Calculated properties

Compound; Space group; Functional; Result; measured
calcium hydride fluoride; F-43m, no. 216; r2SCAN shifted to the HSE06 gap; "n(0) 1.61; electronic dielectric constant 2.59; refractive index at a wavelength of 589 nm 1.63; Abbe's number 43; threshold energy for direct absorption of 1 per micrometer 6.61 eV; calculated optical absorption onset relative to Eg 0.43 eV"; -
C23H16O; P-1, no. 2; r2SCAN+rVV10 shifted to the HSE06 gap; "n(0) 1.89; electronic dielectric constant 3.58; refractive index at a wavelength of 589 nm 1.98; double refraction at long wavelengths 0.298; optical birefringence at 589 nm 0.368; Abbe's number 13"; -
CeO4PbRb2; P2/m, no. 10; r2SCAN shifted to the HSE06 gap; "n(0) 2.06; electronic dielectric constant 4.24; refractive index at a wavelength of 589 nm 2.14; double refraction at long wavelengths 0.206; optical birefringence at 589 nm 0.242; Abbe's number 18"; -
Na3OS3V; Pnma, no. 62; r2SCAN shifted to the HSE06 gap; "n(0) 2.13; electronic dielectric constant 4.52; refractive index at a wavelength of 589 nm 2.31; double refraction at long wavelengths 0.276; optical birefringence at 589 nm 0.413; Abbe's number 6.5"; -
Cr8Fe3MgO16; P-4m2, no. 115; r2SCAN+U shifted to the HSE06 gap; "n(0) 2.15; electronic dielectric constant 4.61; refractive index at a wavelength of 589 nm 2.23; double refraction at long wavelengths 0.046; optical birefringence at 589 nm 0.076; threshold energy for direct absorption of 1 per micrometer 2.83 eV"; -
GeO6Rb2Te; R3, no. 146; r2SCAN shifted to the HSE06 gap; "n(0) 1.76; electronic dielectric constant 3.08; refractive index at a wavelength of 589 nm 1.78; double refraction at long wavelengths 0.032; optical birefringence at 589 nm 0.036; Abbe's number 44"; -
AuBr6Pa; P-1, no. 2; r2SCAN+rVV10 shifted to the HSE06 gap; "n(0) 2.08; electronic dielectric constant 4.33; refractive index at a wavelength of 589 nm 2.20; double refraction at long wavelengths 0.153; optical birefringence at 589 nm 0.189; Abbe's number 8.2"; -
C5H10N10O2; P-1, no. 2; r2SCAN+rVV10 shifted to the HSE06 gap; "n(0) 1.71; electronic dielectric constant 2.91; refractive index at a wavelength of 589 nm 1.74; double refraction at long wavelengths 0.367; optical birefringence at 589 nm 0.407; Abbe's number 28"; -
CuAu-type In0.5Ga0.5P; -; r2SCAN shifted to the HSE06 gap; "n(0) 3.01; electronic dielectric constant 9.07; refractive index at a wavelength of 589 nm 3.42; double refraction at long wavelengths 0.016; optical birefringence at 589 nm 0.054; threshold energy for direct absorption of 1 per micrometer 1.85 eV"; -
CaK2S4Th; P2/m, no. 10; r2SCAN+rVV10 shifted to the HSE06 gap; "n(0) 2.11; electronic dielectric constant 4.44; refractive index at a wavelength of 589 nm 2.20; double refraction at long wavelengths 0.102; optical birefringence at 589 nm 0.124; Abbe's number 16"; -
Ag2Cs2SnTe4; Fmm2, no. 42; r2SCAN+rVV10 shifted to the HSE06 gap; "n(0) 2.73; electronic dielectric constant 7.45; refractive index at a wavelength of 589 nm 3.80; double refraction at long wavelengths 0.391; optical birefringence at 589 nm 1.203; threshold energy for direct absorption of 1 per micrometer 1.71 eV"; -
Ba2MnO7Si2; C2/c, no. 15; r2SCAN+U shifted to the HSE06 gap; "n(0) 1.71; electronic dielectric constant 2.94; refractive index at a wavelength of 589 nm 1.73; double refraction at long wavelengths 0.010; optical birefringence at 589 nm 0.010; Abbe's number 54"; -
AuKTe; Pmma, no. 51; r2SCAN+rVV10 shifted to the HSE06 gap; "n(0) 2.73; electronic dielectric constant 7.44; refractive index at a wavelength of 589 nm 3.28; double refraction at long wavelengths 1.108; optical birefringence at 589 nm 2.158; threshold energy for direct absorption of 1 per micrometer 1.76 eV"; -
Cu2Lu2O2SSe; P4mm, no. 99; r2SCAN shifted to the HSE06 gap; "n(0) 2.58; electronic dielectric constant 6.66; refractive index at a wavelength of 589 nm 2.75; double refraction at long wavelengths 0.094; optical birefringence at 589 nm 0.159; threshold energy for direct absorption of 1 per micrometer 2.39 eV"; -
double perovskite AgAsCl6Cs2; Fm-3m, no. 225; r2SCAN+rVV10 shifted to the HSE06 gap; "n(0) 2.16; electronic dielectric constant 4.67; refractive index at a wavelength of 589 nm 2.33; threshold energy for direct absorption of 1 per micrometer 3.23 eV; calculated optical absorption onset relative to Eg 1.18 eV; threshold energy for direct absorption of 10 per micrometer 3.23 eV"; -
C6H4ClIO; P2_1/c, no. 14; r2SCAN+rVV10 shifted to the HSE06 gap; "n(0) 1.86; electronic dielectric constant 3.45; refractive index at a wavelength of 589 nm 1.91; double refraction at long wavelengths 0.318; optical birefringence at 589 nm 0.355; Abbe's number 22"; -
Ca2HfMnO6; P2_1/c, no. 14; r2SCAN+U shifted to the HSE06 gap; "n(0) 2.19; electronic dielectric constant 4.77; refractive index at a wavelength of 589 nm 2.27; double refraction at long wavelengths 0.011; optical birefringence at 589 nm 0.015; Abbe's number 17"; -
K3O6Os2Rb; P-3, no. 147; r2SCAN shifted to the HSE06 gap; "n(0) 1.73; electronic dielectric constant 2.99; refractive index at a wavelength of 589 nm 1.77; double refraction at long wavelengths 0.103; optical birefringence at 589 nm 0.104; Abbe's number 27"; -
BeH6Na4; Cc, no. 9; r2SCAN shifted to the HSE06 gap; "n(0) 1.57; electronic dielectric constant 2.46; refractive index at a wavelength of 589 nm 1.60; double refraction at long wavelengths 0.007; optical birefringence at 589 nm 0.007; Abbe's number 23"; -
B4GeO9Rb2; P2_1, no. 4; r2SCAN shifted to the HSE06 gap; "n(0) 1.56; electronic dielectric constant 2.42; refractive index at a wavelength of 589 nm 1.57; double refraction at long wavelengths 0.024; optical birefringence at 589 nm 0.025; Abbe's number 75"; -
F6Ga2Si; Fm-3m, no. 225; r2SCAN shifted to the HSE06 gap; "n(0) 1.66; electronic dielectric constant 2.75; refractive index at a wavelength of 589 nm 1.69; Abbe's number 29; threshold energy for direct absorption of 1 per micrometer 5.46 eV; calculated optical absorption onset relative to Eg 0.00 eV"; -
ordered Ga0.75Al0.25N; P-43m, no. 215; r2SCAN shifted to the HSE06 gap; "n(0) 2.17; electronic dielectric constant 4.72; refractive index at a wavelength of 589 nm 2.23; Abbe's number 27; threshold energy for direct absorption of 1 per micrometer 3.64 eV; calculated optical absorption onset relative to Eg 0.01 eV"; -
bismuth oxide fluoride; Pbcm, no. 57; r2SCAN shifted to the HSE06 gap+SOC; "n(0) 2.16; electronic dielectric constant 4.67; refractive index at a wavelength of 589 nm 2.23; double refraction at long wavelengths 0.119; optical birefringence at 589 nm 0.133; Abbe's number 24"; BiOF (zavaritskite, P4/nmm): refractive index = 2.213 (at 589 nm)
gallium(III) bromide; P2_1/c, no. 14; r2SCAN+rVV10 shifted to the HSE06 gap; "n(0) 1.88; electronic dielectric constant 3.55; refractive index at a wavelength of 589 nm 1.93; double refraction at long wavelengths 0.019; optical birefringence at 589 nm 0.021; Abbe's number 26"; -
C4H10Cl2NOP; P2_1/c, no. 14; r2SCAN+rVV10 shifted to the HSE06 gap; "n(0) 1.61; electronic dielectric constant 2.60; refractive index at a wavelength of 589 nm 1.63; double refraction at long wavelengths 0.040; optical birefringence at 589 nm 0.043; Abbe's number 57"; -
HNTh; F-43m, no. 216; r2SCAN shifted to the HSE06 gap; "n(0) 2.54; electronic dielectric constant 6.43; refractive index at a wavelength of 589 nm 2.66; Abbe's number 16; threshold energy for direct absorption of 1 per micrometer 4.25 eV; calculated optical absorption onset relative to Eg 0.83 eV"; -
F9Na2Rb3U; P-3m1, no. 164; r2SCAN+U shifted to the HSE06 gap; "n(0) 1.45; electronic dielectric constant 2.10; refractive index at a wavelength of 589 nm 1.46; double refraction at long wavelengths 0.014; optical birefringence at 589 nm 0.014; Abbe's number 77"; -
K2Se4Te; C2/m, no. 12; r2SCAN+rVV10 shifted to the HSE06 gap; "n(0) 2.87; electronic dielectric constant 8.26; refractive index at a wavelength of 589 nm 3.49; double refraction at long wavelengths 0.433; optical birefringence at 589 nm 0.725; threshold energy for direct absorption of 1 per micrometer 1.65 eV"; -
HgLu2S4; Fd-3m, no. 227; r2SCAN shifted to the HSE06 gap; "n(0) 2.54; electronic dielectric constant 6.47; refractive index at a wavelength of 589 nm 2.64; threshold energy for direct absorption of 1 per micrometer 1.25 eV; calculated optical absorption onset relative to Eg 0.03 eV; threshold energy for direct absorption of 10 per micrometer 3.29 eV"; -
AsSbSr2Zn; Cmc2_1, no. 36; r2SCAN+rVV10 shifted to the HSE06 gap; "n(0) 2.99; electronic dielectric constant 8.96; refractive index at a wavelength of 589 nm 3.86; double refraction at long wavelengths 0.236; optical birefringence at 589 nm 0.522; threshold energy for direct absorption of 1 per micrometer 1.83 eV"; -
cesium indium pyrophosphate; P2_1/c, no. 14; r2SCAN shifted to the HSE06 gap; "n(0) 1.61; electronic dielectric constant 2.59; refractive index at a wavelength of 589 nm 1.62; double refraction at long wavelengths 0.010; optical birefringence at 589 nm 0.010; Abbe's number 73"; -
CaSSb2Sr3; Immm, no. 71; r2SCAN+rVV10 shifted to the HSE06 gap; "n(0) 2.79; electronic dielectric constant 7.81; refractive index at a wavelength of 589 nm 3.54; double refraction at long wavelengths 0.155; optical birefringence at 589 nm 0.412; threshold energy for direct absorption of 1 per micrometer 1.75 eV"; -